DFT results

Within GGA-PBEsol, Sr substituting for Si in 4H-carborundum (polytype 4H, cubic (k) Si lattice site, charge state q = -2) (remark: from a small supercell, whose images affect the defect strongly) is found to have a nearest-neighbor Sr–C distance (3 C atoms) of 2.29 Å, a harmonic strontium–carbon stretch constant for the 3 closest carbon atoms of 10.7 eV/Å², a 4th shortest Sr–C interatomic distance of 2.33 Å and a Sr–C stretching force constant for the 4th nearest C atom of 9.5 eV/Å².